Within rVV10, Al2Sn3SiO11 (space group P1) (remark: doubtful: the cell and its end members may not have kept one structure) is found to have a ΔH_mix relative to Al2Si4O11 (P-1) and Al2Sn4O11 (P-1) of 181.9 meV/atom.